Al$_2$PAs (R3m, No. 160), (11$\bar{2}$0)-oriented surface, 7.9 Å thick film; hybrid DFT (HSE06); theoretical band gap 1.91 eV
α-MnTe; DFT-PBE (remark: not the ground state); formation energy -0.09 eV per atom [lab value: formation enthalpy -108.7 kJ/mol (298 K)]
Zn$_5$CdS$_6$ (P3m1, No. 156), neutral missing Zn atom (VZn) (site 2 of 5), supercell size: 36 atoms, reference: pure elements; DFT (LDA) (remark: doubtful: it includes the strain energy of another functional's geometry); formation energy 4.01 eV
α-cristobalite SiO$_2$ (P4$_1$2$_1$2, No. 92), neutral native O interstitial (O$_{\mathrm{i}}$), 24-atom simulation cell; DFT-PBEsol; largest shift of a host atom 0.853 Å
ferroelectric LiTaO3 (R3c), neutral Ta vacancy, 40-atom cell, from the pure elements; MACE-MPA-0 (machine-learned potential); formation energy 17.42 eV
CoAl$_2$ (P$\bar{3}$m1, No. 164); DFT (r2SCAN); net magnetic moment 0.26 μB per atom
Ga$_3$InSb$_4$ (R3m, No. 160); DFT (LDA); lattice constant a 4.350 Å; lattice constant c 42.66 Å
MoGeSi (I4mm), (110) surface, 6.9 Å film; DFT-PBEsol; mean distance to the nearest neighbour 2.566 Å; distance between the film's outermost nuclei 4.826 Å; shortest distance between two atoms 2.512 Å
theta-Al$_2$O$_3$, (100)-oriented surface, 5.7 Å thick film; revPBE+D3(BJ) (remark: doubtful: it includes the strain energy of another functional's geometry); surface energy 1.14 J/m² [lab value: Al2O3 (phase not stated): mean surface energy 0.905 J/m² (face)]
Ta$_3$NbO$_8$ (C2/m, No. 12); DFT-PBEsol; density 9.049 g/cm³; mean distance to the nearest neighbour 2.010 Å; lattice constant a 9.881 Å; lattice constant b 5.739 Å; lattice constant c 4.943 Å; β of the conventional cell 90.02 °
MnAs (Pnma, No. 62), (001)-oriented surface, 11.9 Å thick film; DFT-PBEsol; mean distance to the nearest neighbour 2.356 Å; distance between the film's outermost nuclei 11.21 Å; shortest distance between two atoms 2.315 Å
Ti2ZrTaGe4Si4 (C222); PET-OMAD-S (machine-learned potential); transverse speed of sound in a polycrystal 3.754 km/s; elastic Debye temperature 496.6 K
Be$_2$CaGe$_2$ (P4/nmm, No. 129), (100)-oriented surface, 6.0 Å thick film; DFT (LDA); theoretical band gap 0.00 eV
Ba$_6$SiGeO$_{10}$ (I$\bar{4}$2m, No. 121); SCAN; theoretical band gap 3.81 eV
Al$_4$SbPAs$_2$ (Pm, No. 6); PW91; hole mass (harmonic mean over directions) 0.263 m_e
fluorite-type LaH2 (Fm-3m), (110) surface, 7.9 Å film; revPBE+D3(BJ); density of states within about 0.2 eV of the Fermi level 0.302 states/eV per atom
NiRuSi$_4$ (P4/mmm, No. 123), (101)-oriented surface, 12.7 Å thick film; DFT (r2SCAN); work function 5.13 eV
SnSi$_2$GeO$_8$ (Pm, No. 6); SevenNet-0 (machine-learned potential); formation energy -2.06 eV per atom
GaInSeTe (R3m, No. 160), Sb substituting for Se (SbSe), 1 in every 7, with -2.4% equibiaxial strain parallel to (0001) in the ordered crystal's frame; PBE+D3(BJ) (remark: doubtful); substitution energy 1.70 eV
FeCo (R$\bar{3}$m, No. 166), (11$\bar{2}$0)-oriented surface, 7.6 Å thick film; DFT-PBE; density of states within about 0.2 eV of the Fermi level 1.232 states/eV per atom; spin polarisation near the Fermi level -66.32 %; largest spin moment on one atom 2.916 μB
Nb$_5$TaO$_{15}$ (P1, No. 1); r2SCAN+D3(BJ)-ATM (remark: doubtful: it includes the strain energy of another functional's geometry); energy of mixing from Ta2O5 and Nb2O5 in the Cm structure -2.079 meV/atom
AlScN$_2$ (R3m, No. 160), neutral native Al interstitial (Al$_{\mathrm{i}}$), supercell size: 28 atoms, reference: pure elements; DFT-PBEsol (remark: doubtful: it includes the strain energy of another functional's geometry); formation energy 3.09 eV
ZrP2 (Pnma), (010) surface, 5.2 Å film; DFT-PBEsol; mean distance to the nearest neighbour 2.338 Å; distance between the film's outermost nuclei 3.878 Å; shortest distance between two atoms 2.192 Å
InSc3O6 (R3); DFT-PBE (remark: doubtful: it includes the strain energy of another functional's geometry); formation energy -3.01 eV per atom